Task: estimate the DFT-HSE06 result for the (100) surface of Ru2CoAl3 (P4/nmm) (10.4 Å film).
Answer: calculated bandgap energy 0.00 eV

Q: What does HSE06+D3(BJ) give for an atomically thin sheet of gray arsenic (R-3m, No. 166) (2 layers)?
A: The E_vac − E_VBM is 5.37 eV.

Q: What does r2SCAN+rVV10 give for tetragonal GaNi5Se2 (I4/mmm, No. 139)?
A: The calculated bandgap energy is 0.00 eV.

Task: estimate the DFT-PBEsol result for the (0001) face of rhombohedral Co3Mn (R-3m, No. 166) (3.9 Å film).
Answer: E_vac − EF 4.90 eV

Q: What does r2SCAN+rVV10 give for monoclinic CdCl6V2 (C2/m, No. 12) (remark: not the ground state)?
A: The effective mass of electrons is 0.58 mₑ.

Q: What does PET-OMAD-S (machine-learned potential) give for orthorhombic Ga5N3S3 (Pmm2, No. 25)?
A: The ΔEf is -0.55 eV per atom.

Task: estimate the DFT (LDA) result for the (110) face of tetragonal FeTa2V (P4/mmm, No. 123) (8.7 Å film) (remark: doubtful: it includes the strain energy of another functional's geometry).
Answer: specific surface energy 2.96 J/m²

Q: What does DFT-r2SCAN give for orthorhombic AgKO2 (Pmmm, No. 47)?
A: The lattice constant a is 2.984 angstrom, the unit-cell edge length b is 3.576 angstrom and the lattice constant c is 5.868 angstrom.

Task: estimate the DFT-r2SCAN result for the (11-20) face of hexagonal ordered Hf0.5Zr0.5B2 (P6/mmm, No. 191) (6.3 Å film).
Answer: specific surface energy 3.61 J/m²

Q: What does DFT-PBEsol give for monoclinic CaCuTe3Y (P2_1/m, No. 11)?
A: The Voigt–Reuss–Hill shear modulus is 16.65 GPa, the Hill-averaged Young's modulus is 43.94 GPa, the ν_VRH is 0.320, the longitudinal wave velocity of the polycrystalline aggregate is 3.331 km s⁻¹ and the transverse elastic wave velocity in the polycrystal is 1.715 km s⁻¹.

Task: estimate the DFT-HSE06 result for the (100) face of tetragonal CHfN2Zr2 (I4/mmm, No. 139) (9.7 Å film) (remark: doubtful: it includes the strain energy of another functional's geometry).
Answer: specific surface energy 3.22 J/m²

Task: estimate the r2SCAN+rVV10 result for monoclinic PtS6SnZr (Cm, No. 8).
Answer: effective mass of electrons 1.00 mₑ

Q: What does HISS+SOC give for the (100) face of orthorhombic NiRb2Sb2 (Cmcm, No. 63) (11.0 Å film)?
A: The E_vac − E_VBM is 3.32 eV.

Task: estimate the PET-OMat-S (machine-learned potential) result for tetragonal CrIr (P4/mmm, No. 123).
Answer: mean atomic volume 13.1 Å³ per atom

Q: What does WC give for the (100) face of tetragonal Al2CaGa2 (P4/nmm, No. 129) (6.4 Å film)?
A: The calculated bandgap energy is 0.00 eV.

Task: estimate the DFT-HSE06 result for the (11-20) surface of YPt2Ga (P63/mmc) (10.8 Å film) (remark: doubtful: it includes the strain energy of another functional's geometry).
Answer: specific surface energy 1.41 J/m²

Q: What does vdW-DF3-opt1 give for Re_{Cu} in L21 AlCu2Ti (1 in 16) (remark: doubtful: it includes the strain energy of another functional's geometry)?
A: The substitution energy is 0.21 eV.

Q: What does DD-RSH-CAM give for P_{Se} in orthorhombic Cs2Pt3Se4 (Fmmm, No. 69) (1 in 16) (remark: doubtful)?
A: The calculated largest eigenvalue gap in the neighborhood of the Fermi level is 1.395 eV.

Q: What does SCAN give for the (110) face of cubic CaSnSr (F-43m, No. 216) (13.6 Å film)?
A: The E_vac − E_VBM is 3.34 eV.

Task: estimate the optB88-vdW result for an atomically thin sheet of trigonal diantimony tritelluride (P-3m1, No. 164) (2 layers).
Answer: cleavage energy 0.33 J/m²

Task: estimate the HISS+SOC result for the (100) face of tetragonal trilithium niobate (I4/mmm, No. 139) (6.1 Å film).
Answer: calculated bandgap energy 4.02 eV

Task: estimate the EV93 result for rhombohedral Ni3O6Pt (R3, No. 146).
Answer: largest single-site spin moment (m_max) 1.433 Bohr magnetons

Q: What does DFT-PBEsol give for Ni_{Al}^0 (next to 6 Ni) in trigonal Al2Ni3PdZr2 (P3m1, No. 156) (32-atom cell)?
A: The DOS within ~0.4 eV of EF is 0.643 states/eV per atom.

Q: What does DFT (LDA) give for the (010) face of orthorhombic N3VZr2 (Immm, No. 71) (6.7 Å film)?
A: The DOS within ~0.2 eV of EF is 0.484 states/eV per atom and the largest single-site spin moment (m_max) is 0.004 Bohr magnetons.